monoclinic hafnium dioxide (P21/c), arsenic on the oxygen site (As_{O}), 3-fold O site, q = -1, relaxed with As off-center
functional: GGA-PBEsol
distance r(As–Hf) to the nearest Hf (counting atoms neighbouring As or its initial position): 2.44 Å
As–Hf bond-stretching force constant (closest Hf atom among the neighbours of As and of its original site): 11.4 eV/Å²
arsenic–hafnium separation (2nd closest Hf atom neighbouring As or its initial position): 2.46 Å
As–Hf stretching force constant for the 2nd nearest Hf atom among the neighbors of As and of its initial site: 11.4 eV/Å²
interatomic distance from As to its 3rd nearest Hf among the neighbours of As and of its original site: 2.65 Å
As–Hf stretching force constant for the 3rd nearest Hf among the neighbors of As and of its initial site: 4.7 eV/Å²